Calculations on Li6AcSb3 in R-3m with r²SCAN+rVV10 yield a density of 4.88 g/cm3, an energy relative to competing phases of 2 meV per atom and an atomisation energy per atom of 3.09 eV per atom.
Calculations on Ir<sub>2</sub>Cu<sub>3</sub> in P4/nmm with r2SCAN yield a density of 15.11 g/cm3, an energy relative to competing phases of 35 meV per atom, an atomisation energy per atom of 5.15 eV per atom and a total DOS at the Fermi energy of 0.60 per eV per atom.
With r2SCAN, we obtain for quaternary Heusler MnCoNiGa a density of 8.51 g/cm3, an energy relative to competing phases of -62 meV per atom, an atomisation energy per atom of 4.23 eV per atom and a total DOS at the Fermi energy of 0.24 per eV per atom.
Calculations on TiNbTc in I4mm with r2SCAN yield a density of 8.24 g/cm3, an energy relative to competing phases of -7 meV per atom, an atomisation energy per atom of 6.17 eV per atom and a total DOS at the Fermi energy of 0.79 per eV per atom.
Calculations on SrFe<sub>2</sub>OS<sub>2</sub> in Pmmn with r²SCAN+rVV10 yield a density of 4.20 g/cm3, an energy relative to competing phases of -2 meV per atom and an atomisation energy per atom of 4.95 eV per atom.
With r2SCAN, we obtain for Ti<sub>3</sub>VReNiO in I4<sub>1</sub>md a density of 8.23 g/cm3, an energy relative to competing phases of 70 meV per atom, an atomisation energy per atom of 5.88 eV per atom and a total DOS at the Fermi energy of 0.59 per eV per atom.
Calculations on Pt<sub>2</sub>Bi in P6<sub>3</sub>/mmc with r²SCAN+rVV10 yield a density of 17.64 g/cm3, an energy relative to competing phases of 241 meV per atom, an atomisation energy per atom of 4.87 eV per atom and a total DOS at the Fermi energy of 0.44 per eV per atom.
With r²SCAN+rVV10, we obtain for La<sub>5</sub>RhSb<sub>4</sub> in P4/nmm a density of 6.44 g/cm3, an energy relative to competing phases of 129 meV per atom, an atomisation energy per atom of 5.06 eV per atom and a total DOS at the Fermi energy of 0.13 per eV per atom.
With r2SCAN, we obtain for dolomite-type SrSn(BO<sub>3</sub>)<sub>2</sub> a density of 4.51 g/cm3, an energy relative to competing phases of -17 meV per atom and an atomisation energy per atom of 6.07 eV per atom.
Calculations on Er<sub>5</sub>OsGe<sub>3</sub> in P6<sub>3</sub>/mcm with r2SCAN yield a density of 10.03 g/cm3, an energy relative to competing phases of 184 meV per atom and a total DOS at the Fermi energy of 0.49 per eV per atom.
Calculations on YPtGe in Pnma with r2SCAN yield a density of 10.19 g/cm3, an energy relative to competing phases of -82 meV per atom, an atomisation energy per atom of 5.79 eV per atom and a total DOS at the Fermi energy of 0.39 per eV per atom.
Calculations on SrPd<sub>3</sub>O<sub>4</sub> in Pm-3n with r²SCAN+rVV10 yield a density of 7.92 g/cm3, an atomisation energy per atom of 4.69 eV per atom and a total DOS at the Fermi energy of 0.134 per eV per atom.
With r2SCAN, we obtain for YAc<sub>2</sub>V<sub>2</sub>N<sub>6</sub> in I4/mmm a density of 7.95 g/cm3, an energy relative to competing phases of 35 meV per atom, an atomisation energy per atom of 5.94 eV per atom and a total DOS at the Fermi energy of 0.29 per eV per atom.
With r2SCAN, we obtain for BaLaZr<sub>3</sub>Ru<sub>2</sub>SnSe in P4/nmm a density of 6.84 g/cm3, an energy relative to competing phases of 35 meV per atom, an atomisation energy per atom of 5.65 eV per atom and a total DOS at the Fermi energy of 0.26 per eV per atom.
With r2SCAN, we obtain for Be2SiC2 in Pmm2 a density of 2.84 g/cm3, an energy relative to competing phases of 33 meV per atom and an atomisation energy per atom of 5.76 eV per atom.
With r2SCAN, we obtain for ScVRu<sub>2</sub> in P4/mmm a density of 8.45 g/cm3, an energy relative to competing phases of 47 meV per atom, an atomisation energy per atom of 5.80 eV per atom and a total DOS at the Fermi energy of 0.42 per eV per atom.